Simulation summary

amorphous oxide of In and Ga in the atomic ratio 1:1, O atom (bonded to 2 In and 1 Ga; to 1 In and 2 Ga without the defect; 3.35 Å from the defect) at an O vacancy (charge +2; the missing O was bonded to 1 In and 2 Ga; nearest metals In at 2.1 Å, Ga at 2.2 Å, Ga at 2.3 Å, Ga at 2.7 Å and Ga at 3.2 Å)
functional: HSE06 on r2SCAN geometries
remark: such values missed their lab check; a learned potential made the glass; includes a lasting rearrangement of the glass
C_Q(¹⁷O): 4.14 MHz

gaseous CoCl(OH), name: chloro(hydroxo)cobalt
functional: ωB97X-D3(BJ)
Co–Cl distance: 2.105 angstrom
Co–O distance: 1.744 angstrom
Cl–Co–O angle: 173 °

ZrCp(NMe2)3 adsorbed on 4H-SiC(0001), with one H on each top Si atom, coverage 1.02 per nm², intact
functional: HSE06-D3//r2SCAN+rVV10
remark: not checked against measurements
binding energy to the surface (negative if bound): -0.81 eV

superlattice of alternating rutile TiO$_{2}$ and SnO$_{2}$ layers in the (001) orientation, 2 and 2 cation planes in turn, stress-free, space group P-421m, the ideal rutile cell's axes a ≤ b
functional: LDA
remark: the same calculation in r2SCAN+rVV10 missed its lab check; undoped rutile TiO2 comes out much too soft
soft-mode frequency along the a axis: 102 1/cm
frequency of the soft mode polarized along b: 102 1/cm
soft-mode frequency ω$_{s}$ in the c direction: 348 1/cm
soft-mode fraction of the ionic dielectric constant along a: 0.46
fraction of the b-axis ionic permittivity due to the soft mode: 0.46
ratio of the soft-mode dielectric strength to the ionic permittivity along c: 0.27